Computed values

Crystal	Space group	System	Theory	Result	observed
InAl<sub>2</sub>N<sub>3</sub>	No. 156	+3% strain applied along the [11-20] axis	GGA-PBE	unit cell dimension a 3.251 Å; c 8.049 Å; ρ<sub>calc</sub> 4.657 g/cm^3; average nearest-neighbor distance 1.936 Å; minimum first-shell distance around Al 1.871 Å; distance from Al to its farthest first-shell neighbor 1.997 Å	-
ZnCd<sub>2</sub>Hg<sub>3</sub>S<sub>3</sub>Te<sub>3</sub>	No. 8	under biaxial strain of -0.5% in the (001) plane	r²SCAN	unit cell dimension a 7.532 Å; b lattice parameter 13.06 Å; c 7.534 Å; ρ<sub>calc</sub> 6.513 g/cm^3; average nearest-neighbor distance 2.537 Å; minimum first-shell distance around Te 2.610 Å	-
MnFePtNi<sub>9</sub>	No. 99	under biaxial strain of -1.6% in the (110) plane	GGA-PBEsol	unit cell dimension a 3.528 Å; c 10.44 Å; ρ<sub>calc</sub> 10.67 g/cm^3; average nearest-neighbor distance 2.445 Å; minimum first-shell distance around Fe 2.430 Å; distance from Fe to its farthest first-shell neighbor 2.529 Å	-
Ag<sub>2</sub>CoAl	No. 156	external pressure of 2.5 GPa	GGA-PBEsol	unit cell dimension a 2.786 Å; c 8.526 Å; ρ<sub>calc</sub> 8.738 g/cm^3; average nearest-neighbor distance 2.552 Å	-
AlB<sub>2</sub>N<sub>3</sub>	No. 8	-	rev-vdW-DF2	unit cell dimension a 13.03 Å; b lattice parameter 2.641 Å; c 7.454 Å; ρ<sub>calc</sub> 2.705 g/cm^3; average nearest-neighbor distance 1.513 Å; lattice angle β of the conventional cell 119.9 degrees	-
monoclinic niobium tungsten titanium oxide NbWTi2O8	Cm	-0.5% biaxial strain in the (001) plane	r²SCAN	unit cell dimension a 12.45 Å; b lattice parameter 3.829 Å; c 6.612 Å; ρ<sub>calc</sub> 5.619 g/cm^3; average nearest-neighbor distance 1.884 Å; minimum first-shell distance around Ti 1.742 Å	-
SiO<sub>2</sub>	No. 74	-	GGA-PBE	unit cell dimension a 5.287 Å; b lattice parameter 9.664 Å; c 8.938 Å; ρ<sub>calc</sub> 1.748 g/cm^3; average nearest-neighbor distance 1.617 Å; minimum first-shell distance around O 1.611 Å	SiO2 (hexagonal quartz-like): density 2.65 g/cm³
Zn4Se2STe	Pm	+0.75% biaxial strain in the (010) plane	GGA-PBEsol	unit cell dimension a 6.990 Å; b lattice parameter 3.993 Å; c 6.995 Å; ρ<sub>calc</sub> 5.220 g/cm^3; average nearest-neighbor distance 2.417 Å; minimum first-shell distance around S 2.336 Å	-
Cu<sub>2</sub>HfVO<sub>4</sub>	No. 123	-	GGA-PBEsol	unit cell dimension a 4.325 Å; c 4.282 Å; ρ<sub>calc</sub> 8.717 g/cm^3; average nearest-neighbor distance 2.141 Å; minimum first-shell distance around V 2.141 Å; distance from V to its farthest first-shell neighbor 2.163 Å	-
RuPtCuAl<sub>3</sub>	No. 47	-	GGA-PBEsol	unit cell dimension a 2.861 Å; b lattice parameter 4.127 Å; c 8.087 Å; ρ<sub>calc</sub> 7.662 g/cm^3; average nearest-neighbor distance 2.473 Å	-
In3GaP3Sb	Pm	+1% uniaxial strain along [010]	GGA-PBEsol	unit cell dimension a 7.244 Å; b lattice parameter 4.220 Å; c 7.281 Å; ρ<sub>calc</sub> 4.966 g/cm^3; average nearest-neighbor distance 2.504 Å; minimum first-shell distance around P 2.406 Å	-
ordered Hf<sub>0.5</sub>Zr<sub>0.5</sub>N	No. 12	under biaxial strain of +2.4% in the (010) plane	GGA-PBEsol	unit cell dimension a 10.86 Å; b lattice parameter 3.144 Å; c 5.686 Å; ρ<sub>calc</sub> 10.35 g/cm^3; average nearest-neighbor distance 2.256 Å; minimum first-shell distance around Zr 2.281 Å	-
Lu3Fe3Ga8	Immm	-	GGA-PBE	unit cell dimension a 4.196 Å; b lattice parameter 9.276 Å; c 12.17 Å	-
ordered Hf<sub>0.5</sub>Zr<sub>0.5</sub>O<sub>2</sub>	No. 7	under biaxial strain of -0.5% in the (001) plane	GGA-PBEsol	unit cell dimension a 5.023 Å; b lattice parameter 5.001 Å; c 5.249 Å; ρ<sub>calc</sub> 8.406 g/cm^3; average nearest-neighbor distance 2.056 Å; minimum first-shell distance around O 2.025 Å	-
Al<sub>3</sub>B<sub>5</sub>N<sub>8</sub>	No. 44	external pressure of 1.5 GPa	rev-vdW-DF2	unit cell dimension a 2.698 Å; b lattice parameter 23.95 Å; c 4.844 Å; ρ<sub>calc</sub> 2.622 g/cm^3; average nearest-neighbor distance 1.521 Å; minimum first-shell distance around N 1.371 Å	-
Si<sub>4</sub>CGe<sub>3</sub>	No. 38	+0.8% strain applied along the [010] axis	GGA-PBEsol	unit cell dimension a 3.707 Å; b lattice parameter 7.532 Å; c 10.50 Å; ρ<sub>calc</sub> 3.877 g/cm^3; average nearest-neighbor distance 2.168 Å; minimum first-shell distance around Si 1.993 Å	-
PtMnFeO<sub>4</sub>	No. 74	-	PBE+U	unit cell dimension a 6.033 Å; b lattice parameter 6.290 Å; c 9.044 Å	-
LiAuS<sub>2</sub>	No. 15	-	GGA-PBE	unit cell dimension a 12.30 Å; b lattice parameter 4.359 Å; c 6.318 Å; ρ<sub>calc</sub> 5.472 g/cm^3; average nearest-neighbor distance 2.399 Å	-
ZnCdNb<sub>2</sub>O<sub>7</sub>	No. 74	-	GGA-PBEsol	unit cell dimension a 7.169 Å; b lattice parameter 7.304 Å; c 10.29 Å; ρ<sub>calc</sub> 5.865 g/cm^3; average nearest-neighbor distance 2.015 Å	-
TaNb<sub>2</sub>N<sub>3</sub>	No. 139	-	GGA-PBEsol	unit cell dimension a 3.097 Å; c 13.14 Å; ρ<sub>calc</sub> 10.77 g/cm^3; average nearest-neighbor distance 2.162 Å	-
TaWMo<sub>4</sub>P<sub>6</sub>	No. 25	under biaxial strain of +1.6% in the (010) plane	GGA-PBEsol	unit cell dimension a 3.268 Å; b lattice parameter 9.513 Å; c 5.669 Å; ρ<sub>calc</sub> 8.804 g/cm^3; average nearest-neighbor distance 2.455 Å; minimum first-shell distance around P 2.447 Å	-
Fe<sub>3</sub>PtPdNi	No. 38	+1.6% strain applied along the [100] axis	GGA-PBE	unit cell dimension a 2.717 Å; b lattice parameter 7.316 Å; c 15.96 Å; ρ<sub>calc</sub> 11.05 g/cm^3; average nearest-neighbor distance 2.578 Å; minimum first-shell distance around Fe 2.529 Å	-
alpha-PbO	P4/nmm	-	PBE+D3(BJ)	unit cell dimension a 4.037 Å; c 4.965 Å; ρ<sub>calc</sub> 9.163 g/cm^3; average nearest-neighbor distance 2.342 Å	a = 3.976, c = 5.023 Å (tetragonal), density 9.36 g/cm³ (litharge)
Th<sub>2</sub>CeO<sub>6</sub>	No. 71	-0.8% strain applied along the [001] axis	r²SCAN	unit cell dimension a 3.942 Å; b lattice parameter 5.555 Å; c 11.68 Å; ρ<sub>calc</sub> 9.093 g/cm^3; average nearest-neighbor distance 2.379 Å; minimum first-shell distance around Ce 2.365 Å	-